DFT results

- zinc-blende boron monophosphide, C_i center, neutral, defect concentration 1 × 10²⁰ cm⁻³: HSE06 (partly with r2SCAN force constants) + T-matrix and Boltzmann transport (remark: the same calculation in r2SCAN missed its lab check; from a small supercell, whose images affect the defect strongly) lattice thermal conductivity at 200 K 197 W/(m K), lattice thermal conductivity at 400 K 107 W/(m K), lattice thermal conductivity at 600 K 79.3 W/(m K)
- wurtzite InN (P63mc), Si on In's site, charge +1, no free-carrier scattering, 1e20 defects/cm³, averaged over directions: HSE06 (partly with r2SCAN force constants) + T-matrix and Boltzmann transport (remark: the same calculation in r2SCAN missed its lab check on dopants that give free carriers; the defect's scattering is probably a little low) lattice thermal conductivity at 200 K 97.4 W/(m K), lattice thermal conductivity at 400 K 51.3 W/(m K), lattice thermal conductivity at 600 K 35.5 W/(m K)
- beta-gallium sesquioxide, N_i center, uncharged, 1 unpaired spin per defect, 1×10^20 defects per cm³, mean over directions: PBEsol (partly with r2SCAN force constants) + T-matrix and Boltzmann transport (remark: the same calculation in r2SCAN missed its lab check; leaves out scattering by the defect's spin or reorientation) lattice thermal conductivity at 200 K 23.7 W/(m K), lattice thermal conductivity at 400 K 11.2 W/(m K), lattice thermal conductivity at 600 K 7.43 W/(m K)
- wurtzite beryllium monoxide, P_Be center, defects of charge +1 at 1×10²⁰ cm⁻³, no scattering by free electrons or holes, mean over crystal directions: HSE06 (partly with r2SCAN force constants) + T-matrix and Boltzmann transport (remark: the same calculation in r2SCAN missed its lab check on dopants that give free carriers; the defect's scattering is probably a little low; from a small supercell, whose images affect the defect strongly) lattice thermal conductivity at 200 K 134 W/(m K), lattice thermal conductivity at 400 K 107 W/(m K), lattice thermal conductivity at 600 K 84.3 W/(m K)
- BN (F-43m), interstitial Cl, charge +1, no free-carrier scattering, 1e20 defects/cm³: r2SCAN + T-matrix and Boltzmann transport (remark: this method missed its lab check on dopants that give free carriers; the defect's scattering is probably a little low; may not be converged in the phonon mesh; rough, as a distortion around the defect is nearly unstable) lattice thermal conductivity at 200 K 207 W/(m K), lattice thermal conductivity at 400 K 212 W/(m K), lattice thermal conductivity at 600 K 195 W/(m K)
- diamond-cubic germanium, Co_i center, charge state +1, 2 unpaired electrons, free-carrier scattering neglected, defect concentration 1 × 10²⁰ cm⁻³: r2SCAN + T-matrix and Boltzmann transport (remark: this method missed its lab check on dopants that give free carriers; leaves out scattering by the defect's spin or reorientation) lattice thermal conductivity at 200 K 68.5 W/(m K), lattice thermal conductivity at 400 K 35.6 W/(m K), lattice thermal conductivity at 600 K 24.0 W/(m K)
- zinc-blende AlP (F-43m), La on Al's site, neutral, 1e20 defects/cm³: HSE06 (partly with r2SCAN force constants) + T-matrix and Boltzmann transport (remark: the same calculation in r2SCAN missed its lab check; from a small supercell, whose images affect the defect strongly) lattice thermal conductivity at 200 K 47.9 W/(m K), lattice thermal conductivity at 400 K 31.7 W/(m K), lattice thermal conductivity at 600 K 23.6 W/(m K)
- rutile germanium(IV) oxide (No. 136), oxygen monovacancy (V_O), defect charge q = 0, n_def = 1 × 10^20 cm^-3, orientation-averaged: HSE06 (partly with r2SCAN force constants) + T-matrix and Boltzmann transport (remark: the same calculation in r2SCAN missed its lab check; a lower structure may have been missed; this charge state may not be the stable one) lattice thermal conductivity at 200 K 55.3 W/(m K), lattice thermal conductivity at 400 K 28.0 W/(m K), lattice thermal conductivity at 600 K 19.1 W/(m K)
- c-diindium trioxide, Ni_In center, In(S6) site, -1 charge state, 2 unpaired electrons, without free-carrier scattering, defect density 1×10^20 cm^-3: r2SCAN + T-matrix and Boltzmann transport (remark: this method missed its lab check on dopants that give free carriers; the defect's scattering is probably a little low; leaves out scattering by the defect's spin or reorientation) lattice thermal conductivity at 200 K 21.9 W/(m K), lattice thermal conductivity at 400 K 9.39 W/(m K), lattice thermal conductivity at 600 K 6.23 W/(m K)
- 4H-carborundum, Re_C center, 4H phase, quasicubic C site, +1 charge state, spin moment 2 μB, Re displaced from the lattice site, without scattering by free carriers, defect density 1e20 cm⁻³, direction-averaged: r2SCAN + T-matrix and Boltzmann transport (remark: this method missed its lab check on dopants that give free carriers; the defect's scattering is probably a little low; leaves out scattering by the defect's spin or reorientation) lattice thermal conductivity at 200 K 148 W/(m K), lattice thermal conductivity at 400 K 88.6 W/(m K), lattice thermal conductivity at 600 K 67.5 W/(m K)
- α-Al2O3 (R-3c), As on O's site, neutral, 1 unpaired electron, 1e20 defects/cm³, averaged over directions: r2SCAN + T-matrix and Boltzmann transport (remark: this method missed its lab check; leaves out scattering by the defect's spin or reorientation) lattice thermal conductivity at 200 K 40.1 W/(m K), lattice thermal conductivity at 400 K 19.8 W/(m K), lattice thermal conductivity at 600 K 13.9 W/(m K)
- monoclinic zirconium(IV) oxide (No. 14), Si_Zr center, 1 x 10^20 uncharged defects per cm³, silicon relaxed away from the ideal site, mean over crystal directions: PBEsol (partly with r2SCAN force constants) + T-matrix and Boltzmann transport (remark: the same calculation in r2SCAN missed its lab check; the host's anharmonic force constants fit less well than usual) lattice thermal conductivity at 200 K 11.8 W/(m K), lattice thermal conductivity at 400 K 6.62 W/(m K), lattice thermal conductivity at 600 K 4.82 W/(m K)
- wurtzite aluminium nitride (No. 186), Ru_Al center, q = -2, S = 3/2, n_def = 1×10²⁰ cm⁻³, without phonon–carrier scattering, orientational average: HSE06 (partly with r2SCAN force constants) + T-matrix and Boltzmann transport (remark: the same calculation in r2SCAN missed its lab check on dopants that give free carriers; the defect's scattering is probably a little low; leaves out scattering by the defect's spin or reorientation) lattice thermal conductivity at 200 K 145 W/(m K), lattice thermal conductivity at 400 K 90.7 W/(m K), lattice thermal conductivity at 600 K 68.2 W/(m K)